Calculated properties

Ca3Ag2Sn2As4 (P-3m1), +1% equibiaxial strain in (0001) by LDA -> N(E) within ~0.4 eV of EF 0.157 states/eV per atom
Nb3Si5C8 (P3m1), P = 9 GPa by r2SCAN -> N(E) within ~0.4 eV of EF 0.328 states/eV per atom
La2Cu2O5 (Pbam), +1.2% equibiaxial strain in (001) by r2SCAN -> N(E) within ~0.4 eV of EF 0.240 states/eV per atom, total energy per atom referenced to zero strain 2.696 meV per atom, mean biaxial stress (tension positive) 2.773 GPa
Fe2InSi (P4/mmm), NSP calculation by HSE06 -> N(E) within ~0.4 eV of EF 0.329 states/eV per atom
Hf3NbO8 (P-4m2), -2.25% equibiaxial strain in (001) by rev-vdW-DF2 (remark: doubtful: the average over energy may be far from the value at the Fermi level itself, and can even change the other way) -> N(E) within ~0.4 eV of EF 0.327 states/eV per atom
CdSn2Se2Te (Fmmm) by PBEsol -> N(E) within ~0.4 eV of EF 0.226 states/eV per atom
CuBi2S4 (C2/m) by optB88-vdW -> N(E) within ~0.4 eV of EF 0.466 states/eV per atom
Hf4Ni4BiSb3 (Fmm2) by SCAN+rVV10 -> N(E) within ~0.4 eV of EF 0.566 states/eV per atom
CrBiS4, sheet by r2SCAN -> N(E) within ~0.4 eV of EF 0.501 states/eV per atom, near-EF spin polarization 29.43 %, highest spin moment of any atom 2.701 μB
Ca3Sc2ZrO9 (P-3m1) by r2SCAN -> N(E) within ~0.4 eV of EF 0.720 states/eV per atom
Ta6CrOsRu4 (Immm) by optB86b-vdW -> N(E) within ~0.4 eV of EF 0.917 states/eV per atom
Nb8Co4SnSb3 (Cm) by r2SCAN+SOC -> N(E) within ~0.4 eV of EF 0.709 states/eV per atom